First-principles data

Compound  Space group  System  Functional  Remark  Result  experiment
Nb4O  I4/mmm  -  r2SCAN  -  rigidity modulus 75 GPa; Young's modulus E 201 GPa  -
Sc3Ti2Ge3  P63/mcm  (10-12) facet  PBEsol  -  surface energy σ 1.8 J m⁻²  -
CsK2Bi2Ta3O12  C2/m  -  r2SCAN  -  bulk modulus K 46 GPa  -
Ba3Lu4O9  R3  (11-26) facet  r2SCAN  -  surface energy σ 1.2 J m⁻²  -
La2MgSi2  Immm  -  r2SCAN  -  maximum local moment m_max 0.21 Bohr magnetons; saturation magnetization 0.13 T; absolute spin polarisation at the Fermi level 32 %  -
NiTi11O24  C2/m  -  r²SCAN+U  -  V/N 10 A^3/atom  -
NaLiSc2Hf4S12  Cm  -  HSE06  -  calculated smallest direct gap 2.46 eV; calculated E_g^SOC 1.77 eV  -
Ni7Pt  Fm-3m  (111) facet  RPBE  -  N adsorption energy (RPBE) -0.08 eV  -
ZnB4N4  P-3m1  -  r2SCAN  -  calculated density 2.88 g/cm^3; signed distance to the hull of all other phases (positive above) 33 meV per atom; cohesive energy per atom 6.24 eV atom⁻¹; D(E_F) 0.04 per eV per atom  -
VRu4Ge3  Im-3m  -  r2SCAN  -  V/N 13 A^3/atom  -
CaMg4Se5  I4/m  -  r2SCAN  -  bulk modulus K 62 GPa  -
TlErZnS3  R3m  -  r²SCAN+rVV10  4f moments left out  total magnetic moment per atom 0.0 Bohr magnetons per atom  -
Er6Ge2SiS14  P3  -  r2SCAN  -  E_f -1.7 eV atom⁻¹  -
Mg3Rh2Pd2Pb  P4/mmm  (104) surface  r2SCAN  -  surface energy σ 1.1 J m⁻²  -
Ba2Sr2ZrW3O6N6  C2  -  r²SCAN+rVV10  -  total magnetic moment per atom 0.0 Bohr magnetons per atom  -
PtIn2Te2Se2  P-3m1  -  HSE06  -  calculated band gap 0.8 eV  -
Pd3Cu21Ag2Au10  Pmmm  (100) surface  RPBE  -  O adsorption energy (RPBE) 1.19 eV; OOH adsorption energy using the revised PBE functional of Hammer, Hansen and Nørskov 3.76 eV; RPBE adsorption energy of O relative to that of OOH -2.57 eV  -
Sc4InN5  I4/m  -  TASK  -  calculated TASK band gap indirectness (E_dir − E_g) 0.53 eV  -
ScGaTeO6  P42nm  -  an optimally tuned hybrid with spin-orbit coupling  -  calculated band gap 4.7 eV  -
Nd2Mn2O7  Fd-3m  (110) facet  r2SCAN  may be polar  surface energy σ 1.2 J m⁻²  -
SrZrSb  P4/nmm  -  r2SCAN  -  calculated density 5.64 g/cm^3; signed distance to the hull of all other phases (positive above) 89 meV per atom; cohesive energy per atom 4.21 eV atom⁻¹; D(E_F) 0.33 per eV per atom  -
LiBaGaN2  P21/c  -  r²SCAN+rVV10  -  bulk modulus K 88 GPa  -
Cs6Pb5InBr18  P21  -  r²SCAN+rVV10  -  rigidity modulus 7 GPa; Young's modulus E 19 GPa  -
Na5In2Ga3O10  P-1  (1-20) surface  r²SCAN+rVV10  -  surface energy σ 0.9 J m⁻²  -
molybdenum digermanide  P6222  -  r2SCAN  -  calculated density 8.88 g/cm^3; signed distance to the hull of all other phases (positive above) 93 meV per atom; cohesive energy per atom 4.51 eV atom⁻¹; D(E_F) 0.07 per eV per atom  MoGe2 (β, MoSi2 type, I4/mmm): density 8.91 g/cm³ (X-ray)
NaSbSe2  Fd-3m  -  r²SCAN+rVV10  -  total magnetic moment per atom 0.0 Bohr magnetons per atom  -
BaSr2As2  P-3m1  (01-11) facet  r2SCAN  on (01−11), N next to Sr, H to As and Sr  E_a(NH3(g) dissociative adsorption, r2SCAN) 0.12 eV; dissociation barrier of adsorbed NH3 (r2SCAN) 0.82 eV; r2SCAN transition-state energy for NH3 dissociation 0.12 eV  -
Hf4Ag2AlN2  P63/mmc  -  r2SCAN  -  rigidity modulus 78 GPa; Young's modulus E 199 GPa  -
ScTlB  R-3m  (0001) surface, slab: large  r2SCAN  -  DFT-r2SCAN adsorption energy of atomic oxygen 1.21 eV  -
LiGd2SiB3O10  P21  -  r²SCAN+U ΔSCF, scaled to measurement  -  E_abs(Ce³⁺, lowest 4f→5d) 3.42 eV; E_em(Ce³⁺, 5d → 4f) 3.23 eV  -
ScInAl2O6  Pna21  -  r2SCAN  -  r2SCAN-calculated ε_inf 3.60  -
Fe2Ge2Si  P4/mmm  -  r2SCAN  -  V/N 12 A^3/atom  -